Simulation summary

O at the Se site of a free-standing 2H-phase Janus WSSe monolayer was studied in rev-vdW-DF2 (remark: not checked against measurements), where its formation energy of the neutral defect relative to gas-phase O2 and solid Se equals -2.10 eV.